DFT results

the AbA BaC structure of the antiparallel (AP) bilayer with HfS$_{2}$ above H-MoTe$_{2}$ (sites lettered from the bottom, anions in capitals, strained to a common lattice) was studied in optB86b-vdW (remark: not checked against measurements; rough, as the gap is nearly or fully closed), where its VB edge position relative to E$_{vac}$ on the upper side equals -5.394 eV and its CB edge position vs. top vacuum level equals -5.384 eV. the AbC AcB structure of the antiparallel (AP) bilayer with PtSe$_{2}$ above SnS$_{2}$ (sites lettered from the bottom, anions in capitals, strained to a common lattice) was studied in rev-vdW-DF2 with spin-orbit coupling (remark: not checked against measurements), where its VBM at Γ relative to the vacuum level above equals -5.638 eV, its projected weight of the highest-energy valence band state on layer 1 from the bottom equals 0.00 %, its projected weight of the highest-energy valence band state on layer 2 from the bottom equals 100 %, its conduction band edge at M with respect to the vacuum level above the slab equals -5.335 eV, its fraction of the CBM state localized on layer 1 from the bottom equals 93 % and its fraction of the CBM state localized on layer 2 from the bottom equals 7 %.